[DFT-HSE06] GeZrO3 [#221]: onset of strong absorption (10 per μm) = 3.587 eV, reflectance at 589 nm = 20.04 %, refractive index at 589 nm = 2.621, extinction coefficient at 589 nm = 0.000, refractive index at 193 nm = 1.838, extinction coefficient at 193 nm = 2.091
[DFT-PBEsol] AgNbO3 [#12]: onset of strong absorption (10 per μm) = 2.673 eV, reflectance at 589 nm = 21.94 %, refractive index at 589 nm = 2.762, extinction coefficient at 589 nm = 0.015, refractive index at 193 nm = 2.043, extinction coefficient at 193 nm = 1.066
[SG4] HgBrI [#36]: onset of strong absorption (10 per μm) = 2.954 eV, reflectance at 589 nm = 17.25 %, refractive index at 589 nm = 2.421, extinction coefficient at 589 nm = 0.000, refractive index at 193 nm = 1.567, extinction coefficient at 193 nm = 1.732
[TASK] Rb2Au6SnPb [#160]: onset of strong absorption (10 per μm) = 0.820 eV, reflectance at 589 nm = 39.68 %, refractive index at 589 nm = 2.518, extinction coefficient at 589 nm = 2.079, refractive index at 193 nm = 1.086, extinction coefficient at 193 nm = 1.365
[rev-vdW-DF2] Zr2SOH2Br2 [#6], sheared by +1.2% between the [100] and [010] axes: onset of strong absorption (10 per μm) = 2.631 eV, reflectance at 589 nm = 25.35 %, refractive index at 589 nm = 3.028, extinction coefficient at 589 nm = 0.000, refractive index at 193 nm = 1.766, extinction coefficient at 193 nm = 1.929
[TASK] In4Al2NAs5 [P3m1], at 1.5 GPa (remark: doubtful: so small a gap may close between the k-points): onset of strong absorption (10 per μm) = 2.781 eV, reflectance at 589 nm = 25.53 %, refractive index at 589 nm = 3.023, extinction coefficient at 589 nm = 0.229, refractive index at 193 nm = 1.948, extinction coefficient at 193 nm = 2.418
[DFT-r2SCAN] AgAlGeS4 [#82], +1% uniaxial strain parallel to [001]: onset of strong absorption (10 per μm) = 3.113 eV, reflectance at 589 nm = 19.31 %, refractive index at 589 nm = 2.568, extinction coefficient at 589 nm = 0.000, refractive index at 193 nm = 2.267, extinction coefficient at 193 nm = 1.483
[N12-SX] LuSc3In2F14 [#44]: onset of strong absorption (10 per μm) = 5.731 eV, reflectance at 589 nm = 6.049 %, refractive index at 589 nm = 1.652, extinction coefficient at 589 nm = 0.000, refractive index at 193 nm = 2.127, extinction coefficient at 193 nm = 0.799
[MS1] Ra2LaOsO6 [#225]: onset of strong absorption (10 per μm) = 3.085 eV, reflectance at 589 nm = 17.93 %, refractive index at 589 nm = 2.469, extinction coefficient at 589 nm = 0.004, refractive index at 193 nm = 2.889, extinction coefficient at 193 nm = 1.005
[HSEsol] ordered PbSe0.5S1.5 [#26]: onset of strong absorption (10 per μm) = 1.652 eV, reflectance at 589 nm = 34.88 %, refractive index at 589 nm = 3.716, extinction coefficient at 589 nm = 0.764, refractive index at 193 nm = 1.428, extinction coefficient at 193 nm = 2.085
[DFT-HSE06] Fr2PtF6 [#225]: onset of strong absorption (10 per μm) = 7.270 eV, reflectance at 589 nm = 4.422 %, refractive index at 589 nm = 1.532, extinction coefficient at 589 nm = 0.000, refractive index at 193 nm = 1.774, extinction coefficient at 193 nm = 0.000
[DFT-HSE06] AgGaO2 [#33], biaxial ε_∥ = -0.5%, (100) plane: onset of strong absorption (10 per μm) = 3.612 eV, reflectance at 589 nm = 15.84 %, refractive index at 589 nm = 2.292, extinction coefficient at 589 nm = 0.238, refractive index at 193 nm = 2.007, extinction coefficient at 193 nm = 0.539
[v2-sregTM] Na2ScBiSe2S2 [P2/m], +1.5% biaxial strain in the (001) plane: onset of strong absorption (10 per μm) = 2.464 eV, reflectance at 589 nm = 30.38 %, refractive index at 589 nm = 3.456, extinction coefficient at 589 nm = 0.012, refractive index at 193 nm = 1.054, extinction coefficient at 193 nm = 1.367
[r2SCAN0] SbGaO2Se [#99], +1.5% equibiaxial strain in (001), other strain components zero: onset of strong absorption (10 per μm) = 3.776 eV, reflectance at 589 nm = 20.85 %, refractive index at 589 nm = 2.681, extinction coefficient at 589 nm = 0.000, refractive index at 193 nm = 2.580, extinction coefficient at 193 nm = 1.862
[MVS] orthorhombic perovskite CdTiO3 [#62]: onset of strong absorption (10 per μm) = 3.034 eV, reflectance at 589 nm = 20.53 %, refractive index at 589 nm = 2.657, extinction coefficient at 589 nm = 0.000, refractive index at 193 nm = 1.855, extinction coefficient at 193 nm = 1.129
[HSEsol] Li2AgAsSeS3 [Cm]: onset of strong absorption (10 per μm) = 2.609 eV, reflectance at 589 nm = 23.45 %, refractive index at 589 nm = 2.878, extinction coefficient at 589 nm = 0.000, refractive index at 193 nm = 1.844, extinction coefficient at 193 nm = 0.997
[DFT-r2SCAN] SrSnO3 [#74]: onset of strong absorption (10 per μm) = 4.019 eV, reflectance at 589 nm = 11.45 %, refractive index at 589 nm = 2.023, extinction coefficient at 589 nm = 0.000, refractive index at 193 nm = 2.280, extinction coefficient at 193 nm = 0.338
[DD-RSH-CAM] low quartz (SiO2), sheared by +2.4% between the [11-20] and [0001] axes: onset of strong absorption (10 per μm) = 12.40 eV, reflectance at 589 nm = 3.157 %, refractive index at 589 nm = 1.432, extinction coefficient at 589 nm = 0.000, refractive index at 193 nm = 1.478, extinction coefficient at 193 nm = 0.000 [experimental value: unstrained SiO2 (quartz, P3121): refractive index 1.544 (at 589 nm, birefringent)]
[HSE06+D3] AsSeBr [#156]: onset of strong absorption (10 per μm) = 2.136 eV, reflectance at 589 nm = 35.55 %, refractive index at 589 nm = 3.903, extinction coefficient at 589 nm = 0.427, refractive index at 193 nm = 1.105, extinction coefficient at 193 nm = 2.472
[DD-RSH-CAM] Ba2BiTaO6 [R-3]: onset of strong absorption (10 per μm) = 4.715 eV, reflectance at 589 nm = 13.83 %, refractive index at 589 nm = 2.184, extinction coefficient at 589 nm = 0.000, refractive index at 193 nm = 3.014, extinction coefficient at 193 nm = 1.070
[DFT-PBEsol] CuAu-ordered CuInS2, biaxial ε_∥ = -1.6%, (001) plane: onset of strong absorption (10 per μm) = 1.640 eV, reflectance at 589 nm = 27.96 %, refractive index at 589 nm = 2.956, extinction coefficient at 589 nm = 0.874, refractive index at 193 nm = 1.804, extinction coefficient at 193 nm = 1.888 [experimental value: unstrained CuInS2 (chalcopyrite, I-42d): refractive index 2.6]
[DFT-PBEsol] BeHgZnS3 [#44]: onset of strong absorption (10 per μm) = 2.422 eV, reflectance at 589 nm = 26.35 %, refractive index at 589 nm = 3.094, extinction coefficient at 589 nm = 0.206, refractive index at 193 nm = 2.785, extinction coefficient at 193 nm = 2.118
[DFT-HSE06] YAlTa2O8 [#3]: onset of strong absorption (10 per μm) = 5.877 eV, reflectance at 589 nm = 12.03 %, refractive index at 589 nm = 2.062, extinction coefficient at 589 nm = 0.000, refractive index at 193 nm = 2.930, extinction coefficient at 193 nm = 0.646
[GW (G₀W₀@r2SCAN)] FeO4 [C2/c], at 1.5 GPa: onset of strong absorption (10 per μm) = 2.890 eV, reflectance at 589 nm = 25.93 %, refractive index at 589 nm = 3.075, extinction coefficient at 589 nm = 0.000, refractive index at 193 nm = 1.843, extinction coefficient at 193 nm = 1.565